Calculated properties

NbPt3S8 (P-3m1), on the lattice of NbSn3S8; HISS+SOC; computed bandgap: 0.00 eV
RbKCd2As2 (#12); HSE12; computed bandgap: 0.62 eV
Cs2AgF3 (#71); r²SCAN; computed bandgap: 2.77 eV
InHCl (#139); LDA (remark: doubtful: it relaxed to a cell whose proportions differ from the given one's by over 8%); computed bandgap: 2.38 eV
MgBeZn4Te6 (#156); revM06; computed bandgap: 4.02 eV
ZnPt5 (#12); AM05; computed bandgap: 0.00 eV
VTi3Si2Ge2 (#6), at the lattice parameters of ZrTi3Si2Ge2; HSE06; computed bandgap: 0.00 eV
ZrNbAl4 (F-43m), +1% biaxial strain in the (001) plane; r2SCAN+rVV10; computed bandgap: 0.00 eV